F_O in amorphous In-Zn oxide (In:Zn = 2:1), O site, d(O–In) = 2.10, 2.18, 2.26, 2.26 Å in the pristine structure | HISS (remark: a learned potential made the glass; not checked against measurements; one site in one model) | Fermi level, counted upwards from the conduction band minimum, at which the ion takes two electrons and parts into a neutral O vacancy and a distant ion (charge +1) 0.49 eV
Cl_O in amorphous Ga-Zn oxide (Ga:Zn = 2:1), 3-site average, replaced O surrounded by 2 Ga and 1 Zn | hybrid DFT (HSE06) (remark: a learned potential made the glass; not checked against measurements) | Fermi level, counted upwards from the conduction band minimum, at which the ion takes two electrons and parts into a neutral O vacancy and a distant ion (charge +1) 0.04 eV
a-InGaZnO (In:Ga:Zn = 1:4:1) with one O atom replaced by Cl, O site with initial bond lengths O–Zn = 1.96 and 1.98 Å, O–Ga = 2.02 Å, O–In = 2.17 Å | HSE06 (relaxed in HSE06) (remark: a learned potential made the glass; not checked against measurements; one site in one model) | Fermi level, counted upwards from the conduction band minimum, at which the ion takes two electrons and parts into a neutral O vacancy and a distant ion (charge +1) 0.35 eV
F on O's site in amorphous InGaZnO4, at an O site originally bonded to Ga at 1.92 Å, Zn at 1.94 Å, Zn at 1.99 Å, Zn at 2.06 Å | hybrid DFT (HSE06) (remark: a learned potential made the glass; not checked against measurements; one site in one model) | Fermi level, counted upwards from the conduction band minimum, at which the ion takes two electrons and parts into a neutral O vacancy and a distant ion (charge +1) 0.67 eV